We ran r2SCAN+rVV10//rev-vdW-DF2 on Rh(cyclo[CH2CHCHCHCHCH])(EtCp) adsorbed on Rh(111) (remark: the same calculation in rev-vdW-DF2 missed its lab check; the slab's lower magnetic state isn't used) and found that its formation energy w.r.t. Rh(s) + CH₄(g) + H₂(g) is 11.53 eV.

We ran scalar-relativistic ωB97M-V on an isolated Ti⁰–Y⁰ atom pair (lowest-energy electronic solution found, classical scattering integral over the repulsive part of the pair potential, energy as ECM) (remark: not checked against measurements) and found that its diffusion cross-section Q⁽¹⁾ at E = 100 eV is 4.02 Å², its diffusion cross-section Q⁽¹⁾ at E = 300 eV is 2.47 Å², its diffusion cross-section Q⁽¹⁾ at E = 1000 eV is 1.30 Å² and its diffusion cross-section Q⁽¹⁾ at E = 3000 eV is 0.637 Å².